Computed values

gaseous MoClBr, name: bromochloromolybdenum by G0W0@ωB97X-D3(BJ)//ωB97X-D3(BJ) (remark: not checked against measurements) → ionization energy of occupied level 1, counted from the highest, degenerate levels grouped 8.7 eV, ionization energy of occupied level 2, counted from the highest, degenerate levels grouped 9.1 eV, ionization energy of occupied level 3, counted from the highest, degenerate levels grouped 9.8 eV, ionization energy of occupied level 4, counted from the highest, degenerate levels grouped 10.9 eV, ionization energy of occupied level 5, counted from the highest, degenerate levels grouped 11.2 eV, ionization energy of occupied level 6, counted from the highest, degenerate levels grouped 11.5 eV
reaction 3 Al(CH3CH(CH2)CH3)3(g) + Ni(CO)4(g) → NiAl3(s) + 9 CH3C(CH2)CH3(g) + 4 CO(g) + 9/2 H2(g) by ωB97M-V with measured sublimation enthalpies and rev-vdW-DF2's formation energy of the solid (remark: this method missed its lab check) → enthalpy change of the reaction at 298 K 5.38 eV
WCl5* + Si* → WCl4* + SiCl* step on Si-terminated tetragonal WSi2(112) bearing a Si precoverage of 14.5 atoms per nm², surface cell area 1.24 nm² by harmonic transition-state theory on RPBE//rev-vdW-DF2 (remark: the surface itself rearranges; an adsorbed state may be short-lived; the layer rearranges into a lower form than its reference; the barrier may be too high, as the path starts above the reactants' lowest state; the search may have missed a lower arrangement of the layer; the path may rise further; only an estimate, as no saddle converged; further bonds break past the saddle) → base-10 logarithm of the per-site reverse rate constant in s⁻¹ at 300 °C and unit coverages -12.7
RhAl (Pm-3m), I trapped at a vacancy of Al, I next to 8 Rh and 6 Al by r²SCAN → lowest of the three local vibrational mode energies of I (host atoms fixed) 17 meV, ħω_2 of I in the frozen host (ω1 ≤ ω2 ≤ ω3) 17 meV, highest vibrational mode energy ħω of I (host atoms fixed) 17 meV
amorphous In-Ga oxide (In:Ga = 1:1), O atom (bonded to 2 In and 2 Ga at 1.88 to 2.45 Å), defect-free, quenched sample 7 by HSE06 on r2SCAN geometries (remark: such values missed their lab check; a learned potential made the glass) → ¹⁷O quadrupole coupling C_Q (eQV_zz/h) 3.12 MHz
MgZnO2 in space group Pmc2₁ doped to 2.6×10²¹ cm⁻³ with Sn on the Zn sublattice (12.5% of sites), ordered alloy, periodically repeated neutral dopants, lattice constants fixed at the undoped r2SCAN values, no SOC by HSE06 on r2SCAN geometries (remark: not checked against measurements; the host is distorted throughout the cell) → calculated Sn s gap-level centroid, E − E_VBM 1.98 eV, calculated bottom of the Sn s level in the gap, above the valence band edge 1.86 eV, calculated maximum energy of the Sn s-like band in the gap above the valence band edge 2.08 eV, filled fraction of the Sn s in-gap level 100 %, tin share of the tin s level in the band gap 32 %
gas-phase dissociative ionization e⁻ + FeCpEt(CO)2 → FeEt(CO)2⁺ + Cp + 2 e⁻ by B2GP-PLYP-D3(BJ)//ωB97X-D3(BJ) (remark: not checked against measurements; spin-contaminated) → thermochemical onset at 0 K 11.18 eV
CoAl (Pm-3m), interstitial Ar, under 1 bar of Ar, if no compound forms by r²SCAN (remark: not checked against measurements; run without spin, though r2SCAN would give the crystal moments; the small cell strains the interstitial, raising its energy) → log₁₀ solubility of Ar (Ar/host atomic ratio) at 100 °C -197.6, log₁₀ solubility of Ar (Ar/host atomic ratio) at 400 °C -112.4, log₁₀ solubility of Ar (Ar/host atomic ratio) at 800 °C -72.9
Mn cluster with 4 atoms on a free-standing MoS2 single layer containing V_S at one in 16 top S sites, lowest-energy structure found, unreacted with the surface by GGA-PBEsol (remark: the same calculation in r2SCAN+rVV10 missed its lab check; each separated part has a vacancy of its own) → average adatom–adatom binding energy per atom of the cluster, isolated-adatom reference (positive = attractive) -0.73 eV, energy to split into supported clusters of 2 and 2 atoms 0.73 eV
otherwise hydrogen-terminated Ge(110) surface, band of the bend of GeH bonded to three Ge (2 modes per cell) beside the reacting site before the step SiH2Cl2(g) → SiHCl2* + H* (at two bonded surface atoms (bare Ge and bare Ge)), cell area 1.4 nm² by r2SCAN+rVV10 → ω_harm (lowest mode of the band) 566 1/cm, harmonic vibrational frequency of the band's highest mode 580 1/cm
non-crystalline In–Ga–Zn oxide with [In]:[Ga]:[Zn] = 10:1:1, O atom (neighbours Ga at 1.88 Å (which has 4 O), In at 2.10 Å (6 O), In at 2.25 Å (5 O), Zn at 2.44 Å (5 O); 3.33 Å from the defect) at an O vacancy (charge +2; the missing O was bonded to 3 In and 1 Ga; nearest metals Ga at 2.0 Å, In at 2.3 Å, In at 2.4 Å, In at 2.9 Å and In at 3.5 Å) by r2SCAN ΔSCF (remark: not checked against measurements; a learned potential made the glass; includes a lasting rearrangement of the glass; without the cell's charged background, about 0.2 eV higher per unit of positive charge) → O 1s XPS binding energy shift vs. the mean over O atoms in the defect-free film 0.28 eV
zinc-blende GaAs (F-43m), interstitial P, charge -1, no free-carrier scattering, 1e20 defects/cm³ by PBEsol (partly with r2SCAN force constants) + T-matrix and Boltzmann transport (remark: the same calculation in r2SCAN missed its lab check on dopants that give free carriers; the defect's scattering is probably a little low; from a small supercell, whose images affect the defect strongly) → phonon thermal conductivity kph at 300 K for a Casimir length of 20 nm 4.38 W/mK, phonon thermal conductivity kph at 300 K for a Casimir length of 100 nm 7.39 W/mK, phonon thermal conductivity kph at 300 K for a Casimir length of 1000 nm 11.1 W/mK
intermediate in the aqueous cleavage of the Si-O bond of Si(OH)2-O in the ring Si(OH)2O(SiH2O) (a cluster model of strained SiO2) by H3PO4, 3 further explicit waters, etchant at 1 mol/L, associative path; at this point: adduct by B3LYP-D4/C-PCM → silicon–oxygen separation along the bond to the leaving group 1.821 Å
2×1 reconstructed Si0.5Ge0.5(100) surface, each dimer atom bearing one H, with O added at a density of 6.5 per square nanometre, recoil ejection of SiHO2 from the surface, kick along the outward normal to the group SiHO2 as a whole with ligands that it shared with its neighbours, which has 1 Si-O, 1 O-Ge and 1 O-Si bonds to the surface and whose Si lies 1.21 Å below the highest atom, 1.22 nm² cell at 0 K, one trajectory after a recoil of 16.16 eV by r2SCAN molecular dynamics → Δz of SiHO2 at 85.15 fs 3.50 Å, Δz of SiHO2 at 104.65 fs 4.04 Å
β-Si3N4 (0001) with surface densities of 6.0 nm⁻² for OH and 6.0 nm⁻² for NH, C atom (in C11H24HfN3; bonded to 3 H and N; one of 6 alike) of reacted HfCp(NMe2)3 (turned into C11H24HfN3 (with H from the slab, on O)), 0.67 nm⁻² coverage by r2SCAN ΔSCF on r2SCAN+rVV10 geometries (remark: not checked against measurements; the surface is metastable, as it has a lower form; other products may be lower) → C 1s CLS (reference: C bonded to 3 H and 1 N in CpHf(NMe2)3 gas) -0.03 eV, initial-state contribution to the C 1s core-level shift relative to C bonded to 3 H and N in gas-phase HfCp(NMe2)3 0.76 eV, electronic relaxation component of the C 1s core-electron binding energy (CEBE) shift from C coordinated by 3 H and one N in gas-phase (C5H5)Hf[N(CH3)2]3 -0.79 eV
HfSiO4 (hafnium silicate) (I41/amd), Ni at an interstitial site by DD-RSH-CAM (remark: a lower state may be missing; this method missed its lab check on levels) → emission FWHM at 300 K for hole capture in charge state +1 0.83 eV